First-principles data

compound  space group  case  theory  remark  result
hydroxylated (-111) facet of m-HfO2 bearing 2.3 terminal and 2.3 bridging OH groups plus 2.3 adsorbed H2O per nm²  -  N atom (in C6H18N3Sn; bonded to 2 C and Sn; accepting an H bond from O) of the adsorbed product of the step O-H* + Sn(NMe2)4 → O-Sn(NMe2)3* + HNMe2, coverage 0.76 per nm²  r2SCAN ΔSCF on r2SCAN+rVV10 geometries  its lab check passed, but had no case like this; the product may have lower forms  N 1s binding energy (referenced to the vacuum level of the adsorbate-free surface, calibrated to one measured line) 402.57 eV
the aqueous cleavage of the Zr-O bond of Zr(OH)3-OZr(OH)3 (a cluster model of ZrO2) by HF2⁻  -  6 further explicit waters, etchant at 1 mol/L, a path on which the metal first binds the new group  ωB97M-V/SMD//B3LYP-D4  this method missed its lab check; the metal has fewer neighbors than in many solids, so may react far more easily than its film; the metal may hold too few waters; ωB97M-V's barriers on metals are below measured ones; forms with a further bridge, which can be much lower, were left out  ΔE‡_elec(gas) contribution to ΔG‡ (25 °C) 30.6 kJ mol⁻¹; continuum solvation contribution to ΔG‡ at 25 °C 27.6 kJ mol⁻¹; zero-point correction to the Gibbs free energy barrier at 25 °C -1.1 kJ mol⁻¹; thermal enthalpy term ΔH‡_therm of the Gibbs energy of activation at 25 °C -3.0 kJ mol⁻¹; entropy correction (-TΔS) to the Gibbs activation energy at 25 °C 6.2 kJ mol⁻¹
monoclinic gallium oxide  -  interstitial Cl atom (Cl_{i})  G0W0 from r2SCAN + r2SCAN relaxation energies  a lower state may be missing; an unsure finite-size correction; the carriers may be the host's own; a charge may not be stable; the host's gap may be too narrow; not converged with the cell's size; not checked against measurements  (+2/+3) triple donor level above the valence band 0.73 eV
1L In2SSe2 (α-In2Se3 prototype, bottom→top S-In-Se-In-Se)  -  relaxed from a polar start, fourfold metal below and sixfold above  r2SCAN+rVV10  not checked against measurements; another form is lower than the polar one  In-Se distance for In with 4 neighbors 2.51 angstrom; In-S distance for In with 4 neighbors 2.54 angstrom; shortest In–Se bond length for 6-coordinate In 2.66 angstrom; max. In-Se distance (In CN = 6) 2.86 angstrom
Si dangling bond (backed by three C) with added O near the interface of nitrided SiO2 on the polar faces of 4H-SiC  -  0.7 Å into the 4H-SiC from interface 1, the Si face, (0001), of 4H-SiC against nitrided SiO2  HISS  one site in one model; a metastable level in HSE06; a lower structure may be missing; the passivant also bonds to other atoms; the same calculation in HSE06 missed its lab check  thermodynamic charge-state transition energy (0/-1) measured from the valence band top of 4H-SiC 0.07 eV
a-Si3N4 with 4.3 NH2/nm² and 4.3 NH/nm²  -  etch step (*N)2(*NH)SiF + HF(g) + H2O(g) → (*N)2SiF2 + *NH2 + H2O(g) (HF breaking the Si-N back bond (to *NH), with H2O as the proton's relay), at the Si that starts bonded to F at 1.61, N at 1.70, N at 1.78 and N at 1.82 Å, whose 1.70 Å bond breaks, 1.16 nm² cell  r2SCAN+rVV10  one patch of a glass that a learned potential made; one site of one small amorphous model; the surface is metastable, as it has a lower form  zero-point correction ΔE_ZPE to the adsorption energy of the co-adsorbed reactant pair 0.18 eV
isolated slab of 8 cation layers cleaved from bulk Fm-3m fluorite CeO2 parallel to (110)  -  with 2 HCl taken up on each face per 42 Å² cell  r2SCAN+rVV10  not checked against measurements; sensitive to the arrangement of H  mean bond length of Cl bound to 1 cation (at the face with the lower vacuum level) 2.68 Å; mean Bader charge of Cl bound to 1 cation (at the face with the lower vacuum level) -0.66 e; avg. Cl bond length (Cl CN = 3, lower-E_vac side) 2.93 angstrom; mean net Bader charge of Cl with 3 nearest-neighbor cations at the face with the lower E_vac -0.67 e; avg. O bond length (O CN = 3, lower-E_vac side) 2.25 angstrom; mean net Bader charge of O with 3 nearest-neighbor cations at the face with the lower E_vac -1.12 e
adsorbed Sb monomer on fully H-capped Si(111) (one H per topmost Si)  -  -  transition-state theory on PBEsol  the same calculation in r2SCAN+rVV10 missed its lab check on barriers; it has partly or wholly broken a bond of the surface; the prefactor is assumed, and may be tenfold off  rate constant k_hop(25 °C) per path, easiest direction 4.8e-08 s⁻¹; rate constant k_hop(100 °C) per path, easiest direction 0.00066 s⁻¹; rate constant k_hop(250 °C) per path, easiest direction 37 s⁻¹; rate constant k_hop(400 °C) per path, easiest direction 17000 s⁻¹
HfZrO4  Pc  La on Zr's site next to Ti on Hf's site, polar orthorhombic phase, Hf and Zr in alternate (001) planes, charge 0, spin 1/2, about C1 symmetry, nucleus: Zr with 7 O at 2.03 to 2.29 Å, 2.17 Å from the atom with the most spin  DD-PBE0 on HSE06 geometries  a lower, rearranged state exists  CQ(⁹¹Zr) 34.9 MHz; net unpaired spin inside the atomic Voronoi polyhedron -0.015 electrons
TiAlN2  #141  Be substitutional on Al (Be_{Al}), an ordered alloy  RPBE on r2SCAN geometries  not checked against measurements  solution energy of Be relative to bulk Be and bulk Al 0.73 eV
the gas-phase dissociation Y(OH)(OEt)2⁺ → Y(OH)(OEt) + OEt⁺ (rearranged)  -  -  ωB97M-V//ωB97X-D3(BJ)  not checked against measurements  energy change on dissociation at 0 K 2.43 eV
ScAl  #221  Fe substitutional on Sc (Fe_{Sc}), rich limits set by the pure elements or spontaneous vacancies, ignoring other compounds  PBEsol on r2SCAN geometries  not checked against measurements; may not be converged with the cell's size  solution energy of Fe under Sc-rich conditions, relative to bulk Fe 1.37 eV; solution energy of Fe under Al-rich conditions, relative to bulk Fe 0.44 eV
one F atom replacing one O atom in amorphous Ga-Zn oxide (Ga:Zn atomic ratio 2:1)  -  mean over 3 sites with 2 Ga + 2 Zn around the replaced O  HSE  a learned potential made the glass; not checked against measurements  (-1/+1) transition level below the conduction band -0.45 eV
non-crystalline In–Ga–Zn oxide with [In]:[Ga]:[Zn] = 2:1:1  -  In atom (bonded to 5 O; to 4 O without the defect; 3.99 Å from the defect) at an O vacancy with one H 2.6 Å away (charge -1; as H on metal; the missing O was bonded to 2 In and 2 Zn; the metals nearest to the vacant site are Zn at 1.6 Å, In at 1.9 Å, In at 2.1 Å, Zn at 2.5 Å and Zn at 3.5 Å)  r²SCAN  not checked against measurements; a learned potential made the glass; metals trap two of the electrons, and in HSE06 such forms are almost never as stable as charge +1; without the cell's charged background, about 0.2 eV higher per unit of positive charge; with the core hole its sign may differ  In 1s BE shift (initial state only) vs. mean In BE of the defect-free film 0.27 eV; initial-state ΔBE(In 1s) vs. the same atom without the defect -0.46 eV
gas-phase ligand-exchange reaction AlH(CH3)Cl + SiH4 → AlH2Cl + SiH3CH3  -  -  ωB97M-V//ωB97X-D3(BJ)  not checked against measurements  ΔHr(T = 298 K) 8.9 kJ mol⁻¹; Gibbs free energy change for the reaction at 100 °C and 1 bar 10.3 kJ mol⁻¹; Gibbs free energy change for the reaction at 200 °C and 1 bar 10.2 kJ mol⁻¹; Gibbs free energy change for the reaction at 300 °C and 1 bar 10.1 kJ mol⁻¹; Gibbs free energy change for the reaction at 400 °C and 1 bar 9.9 kJ mol⁻¹
HBr-dosed m-WO3(001), initially clean, at an uptake of 2.8 HBr nm⁻²  -  1.08 nm² cell  HSE06//r2SCAN+rVV10  -  highest occupied state of the slab's upper half relative to the vacuum level -7.83 eV; lowest unoccupied eigenvalue of the upper half of the slab, aligned to the vacuum level -6.22 eV
GaAs  F-43m  Cr on Ga's site at the As core of the Lomer edge dislocation, Burgers vector 1/2⟨110⟩, line along ⟨110⟩, glide plane (001), core structure: 5/7 ring, one defect per 16.0 Å of line  HSE06 on r2SCAN geometries  not checked against measurements; the crystal between the cell's cores is strongly sheared  stable q (core site, EF 47% of the way from VBM to CBM) -1 e; lowest-formation-energy charge state in the bulk crystal, EF − EV = 47% of Eg -1 e; bulk defect level (+1/0) above Ev 0.09 eV; bulk defect level (0/-1) above Ev 0.62 eV
oxygen incorporated interstitially at the coincidence phase boundary between (001)-oriented TiSi2 in the C54 structure and N-terminated, (111)-oriented TiN  -  one solute atom per 1.38 nm², matched at 7:19 surface cells, rotated by 4.2°, TiN strained by -3.1% and -3.6%, with a the shortest axis and c the longest  r²SCAN  not checked against measurements; an idealized interface, with no sites tried inside the TiN; may depend strongly on the coverage; the fracture surfaces are metastable; the host has moments that may be an artifact; the conductor would break within itself first  free-surface segregation energy from an interstitial site in bulk TiSi2 (negative if bound), solute on the TiSi2 fracture surface -4.22 eV
Ru  P63/mmc  Al-Ti pair (Al on Ru's site and Ti on Ru's site), 96-site supercell, 2.79 Å apart, on lattice sites 2.71 Å apart, sharing 4 host neighbours  r²SCAN  -  nearest Ti–Ru separation 2.64 angstrom; off-centre shift of titanium relative to its lattice site 0.03 angstrom
the reaction SiH3Cl* → SiH3* + Cl* on Si-terminated CoSi2(111) precovered with 0.7 iPr-dad per nm²  -  1.49 nm² cell, iPr-dad: 1,4-diisopropyl-1,4-diazabutadiene  harmonic transition-state theory on RPBE//rev-vdW-DF2  the reactant is unbound in this method, so this means little  log10 of the forward rate constant in s⁻¹ at 200 °C 0.6; log10 of the forward rate constant in s⁻¹ at 300 °C 2.5; log10 of the forward rate constant in s⁻¹ at 400 °C 3.8
clean ZnO(10-10) (wurtzite)  -  band of the antisymmetric Hf-O stretch of O bonded to Hf and three Zn (mixed with the Zn-O stretch of O bonded to Hf and three Zn; one mode per cell) at the reacting site after the step HfCl4 → HfCl3* + Cl*, 1.3 nm² cell  rev-vdW-DF2  not checked against measurements; the product may have lower forms; less sure, as it couples to atoms that were held  integrated IR absorption intensity per cell, polarised along the surface normal 0.2 km/mol
short-circuited Ru(0001)/Pca2_1-HfO2(111)/Ru(0001) heterostructure  -  6 cation planes thick, hcp Ru strained to fit the film, abrupt single-domain model, polarization counted from cubic fluorite, with 1 O added for each outermost cation at its top interface, polarized toward the top interface  TASK on r2SCAN+rVV10 geometries  not checked against measurements  out-of-plane electric field in the film (negative when opposite to the polarization) 6.9 MV/cm
amorphous HfSiO4  -  reaction Si-O + NH3 → Si-NH2 + H-O of one molecule with one Si-O bond, at one 1.59 Å bond picked for a low product, with the attacked Si bonded to 4 O, and the leaving O to 1 Si and 1 Hf at an angle of 103° to the bond  r2SCAN on r2SCAN+rVV10 geometries  not checked against measurements; a learned potential made the glass; the search is unsure in glasses with a metal  energy of the molecular precursor state relative to the gas-phase molecule plus the empty glass -0.12 eV
Y atom dissolved interstitially in amorphous HfO2  -  charge +3, Fermi level at mid-gap, mean over cells' lowest sites  r²SCAN  not checked against measurements; a learned potential made the glass; the glass settled further in some cells  E_sol (ref. bulk Y) -5.02 eV; solution energy relative to a free Y atom -9.13 eV
bare Pt(111) surface  -  Cl atom (in Cl3W; bonded to W; one of 3 alike) of the adsorbed product of the step WCl4* → WCl3* + Cl* (earlier: WCl5 dissociates at its bond to Cl), coverage 0.94 per nm²  r2SCAN+rVV10  the program warned about the relaxation's electronic state; the product may have lower forms  Cl-W bond distance 2.27 angstrom; vertical position with respect to the top non-H surface atom prior to adsorption 3.3 angstrom
gaseous Mo(CO)5(PMe3)  -  name: pentacarbonyl(trimethylphosphine)molybdenum  PBE0-D3(BJ)//ωB97X-D3(BJ)  not checked against measurements  EA (adiabatic, anion made up of loosely associated fragments) 0.22 eV; VDE of the anion (dissociated into weakly bound fragments) 2.29 eV
reaction Rh(C2H4)2(Cp)* → Rh(C2H4)2* + (Cp)* on Rh(211) precovered with 7.9 NH per nm²  -  1.78 nm² cell  r2SCAN+rVV10//rev-vdW-DF2  the same calculation in rev-vdW-DF2 missed its lab check on clean surfaces' barriers; any barrier to entering the layer is left out; the slab's lower magnetic state isn't used  ETS relative to the gas-phase reactant -0.45 eV
TiC  Fm-3m  V on Ti's site  r²SCAN  -  V Bader charge 1.66 e; μ(V) 0 μB; Ω_rel -2.9 Å3; nearest V–C separation 2.13 angstrom
atomic Ni adlayer on Al-terminated Ni2Al3(10-11)  -  1.21 nm² cell  RPBE//rev-vdW-DF2  not checked against measurements; at best metastable in rev-vdW-DF2  adsorbate formation energy averaged over the layer, 24.0 nm⁻², taking Ni(s) as the zero of energy for Ni -0.02 eV
non-crystalline In–Ga–Zn oxide with [In]:[Ga]:[Zn] = 2:1:3  -  O atom (bonded to 2 In, 1 Ga and 1 Zn at 1.87 to 2.49 Å), defect-free, quenched sample 6  HSE06 on r2SCAN geometries  such values missed their lab check; a learned potential made the glass  ¹⁷O QCC (C_Q) 4.13 MHz
bare Ni(111)  -  C atom (in C6H18N3Ti; bonded to 3 H and N; one of 6 alike) of the adsorbed product of the step Ti(NMe2)4 → Ti(NMe2)3* + NMe2*, coverage 1.20 per nm²  r2SCAN ΔSCF on r2SCAN+rVV10 geometries  not checked against measurements; the product may have lower forms  initial-state part of the C 1s shift (relative to C bonded to 3 H and N in gaseous Ti(NMe2)4, a mean over 8 such atoms, after adding the adsorbate-free surface's work function) 1.58 eV
amorphous indium-zinc oxide (2:1 In:Zn)  -  In atom (bonded to 5 O and 1 H; to 5 O without the defect; 2.02 Å from the defect) at interstitial H (charge -1; as H on metal; nearest metals In at 1.9 Å, In at 2.0 Å, Zn at 2.9 Å, In at 3.1 Å and In at 3.1 Å)  HSE06 on r2SCAN geometries  such values missed their lab check, which had only other elements; a learned potential made the glass; usually not the lowest form at this charge  ¹¹⁵In quadrupolar coupling constant C_Q 109 MHz